Computed values

Formula	System	Functional	Remark	Magnetic moment [μB/atom]
tetragonal strontium cobalt tungstate	(100) slab, 5.5 Å thick layer	HISS	not the ground state	0.30